According to PBEsol ΔSCF on r2SCAN+rVV10 geometries, a surface Ru atom (bonded to 12 Ru; 3.2 Å below the surface's top heavy atom; one of 16 alike) of Ru(0001), with a quarter layer of O in hcp hollows (2×2) has a Ru 3d5/2 core-level binding energy relative to EF (calibrated against one experimental peak) of 280.17 eV and a ΔBE(Ru 3d5/2) vs. the substrate peak of 0.17 eV.